{"formula": "In2GaAlSb3As", "sg": "P1", "xc": "SCAN", "remark": "doubtful: it includes the strain energy of another functional's geometry", "enthalpy of formation [eV/atom]": -0.2}
{"formula": "orthorhombic Zn4SSe2Te", "sg": "Pmm2", "xc": "HSE06", "enthalpy of formation [eV/atom]": -0.8}
{"formula": "orthorhombic CdZnLa2Cs2Te6", "sg": "Amm2", "xc": "PBEsol", "enthalpy of formation [eV/atom]": -1.1}
{"formula": "PbSi8C", "sg": "R3m", "xc": "r²SCAN+SOC", "enthalpy of formation [eV/atom]": 0.4}
{"formula": "trigonal V2TiCN2", "sg": "P-3m1", "xc": "r²SCAN+SOC", "enthalpy of formation [eV/atom]": -1.2}
{"formula": "triclinic GaRb3F6", "sg": "P-1", "xc": "PBEsol", "enthalpy of formation [eV/atom]": -2.8}
{"formula": "monoclinic BiAsTe2S", "sg": "P2/m", "xc": "HSE06+D3(BJ)", "enthalpy of formation [eV/atom]": -0.2}
{"formula": "monoclinic Na3KRb2F6", "sg": "C2", "xc": "LDA", "remark": "doubtful: it includes the strain energy of another functional's geometry", "enthalpy of formation [eV/atom]": -2.8}
{"formula": "orthorhombic Zr2Si3", "sg": "Fdd2", "xc": "rSCAN", "remark": "doubtful: it includes the strain energy of another functional's geometry", "enthalpy of formation [eV/atom]": -0.6}
{"formula": "rhombohedral CuCa2B", "sg": "R3m", "xc": "r2SCAN", "enthalpy of formation [eV/atom]": 0.0}
{"formula": "tetragonal AgLuFr2I2Br4", "sg": "I4/mmm", "xc": "r2SCAN", "enthalpy of formation [eV/atom]": -1.8}
{"formula": "orthorhombic ZnCa2Si", "sg": "Amm2", "xc": "HSE06", "remark": "doubtful: it includes the strain energy of another functional's geometry", "enthalpy of formation [eV/atom]": -0.4}
{"formula": "trigonal PtSnTiSe6", "sg": "P312", "xc": "optB88-vdW", "enthalpy of formation [eV/atom]": -0.6}
{"formula": "BaAgO2", "sg": "Cmmm", "xc": "SCAN", "remark": "doubtful: it includes the strain energy of another functional's geometry", "enthalpy of formation [eV/atom]": -1.5}
{"formula": "Sn3SSe2Te3", "sg": "P3m1", "xc": "LDA", "remark": "doubtful: it includes the strain energy of another functional's geometry", "enthalpy of formation [eV/atom]": -0.1}
{"formula": "BaPb3Ga4O10", "sg": "P1", "xc": "MS-B86bl", "remark": "doubtful: it includes the strain energy of another functional's geometry", "enthalpy of formation [eV/atom]": -1.5}
{"formula": "tetragonal Ir3RuHf2Y2", "sg": "I4mm", "xc": "r2SCAN", "enthalpy of formation [eV/atom]": -0.9}
{"formula": "GaAsSiS", "sg": "P3m1", "xc": "SevenNet-l3i5+D3(BJ) (machine-learned potential)", "enthalpy of formation [eV/atom]": -0.4}
{"formula": "Y2CoRh2Ge", "sg": "C2/m", "xc": "r2SCAN", "enthalpy of formation [eV/atom]": -0.7}
{"formula": "monoclinic Ta6C5", "sg": "C2/m", "xc": "N12", "enthalpy of formation [eV/atom]": -0.7}
{"formula": "tetragonal SrBaCs2Cl6", "sg": "P4/m", "xc": "PBEsol+D3", "enthalpy of formation [eV/atom]": -2.6}
{"formula": "La4Rh4PbSi3", "sg": "I4mm", "xc": "PET-MAD-S 1.6 (machine-learned potential)", "enthalpy of formation [eV/atom]": -0.9}
{"formula": "ScAs3Te6", "sg": "R3m", "xc": "SCAN", "remark": "doubtful: it includes the strain energy of another functional's geometry", "enthalpy of formation [eV/atom]": -0.3}
{"formula": "TiSSe", "sg": "Pnma", "xc": "r²SCAN-L", "remark": "doubtful: it includes the strain energy of another functional's geometry", "enthalpy of formation [eV/atom]": -1.3}